First-principles data

crystal, symmetry, theory, result, measured
Cs13Nb2In6As10, No. 2, r2SCAN+rVV10, energy above hull 14 meV/atom; cohesive energy 2.90 eV/atom; density 4.83 g/cm³, "density = 4.874 g/cm³ (triclinic, calculated from X-ray cell)"
Ca2PdPt3Ge4, No. 115, DFT-r2SCAN, states at Fermi level with spin-orbit coupling 0.42 per eV per atom, -